formula & system & functional & result \\
\hline
the reactant complex of the gas-phase protolysis InCl2F + HF → InClF2 + HCl & singlet & ωB97X-D3(BJ) & In–Cl separation for the bond that undergoes scission in the reaction 2.32 Å; indium-chlorine bond order from Mayer analysis for the bond that the reaction breaks 0.94; H–F separation for the bond that undergoes scission in the reaction 0.95 Å; hydrogen-fluorine bond order from Mayer analysis for the bond that the reaction breaks 0.89; r(In–F) for the bond made in the reaction 2.38 Å; Mayer bond order (MBO) of the In–F bond created during the reaction 0.21 \\
gaseous InCl2(hmds) & name: (bis(trimethylsilyl)amido)dichloroindium & ωB97X-D3(BJ) & In–Cl distance (center to ligand) 2.308 Å; d(In–N) 2.002 Å; angle between two In–Cl bonds 115 degrees; bond angle ∠(Cl–In–N) 123 degrees \\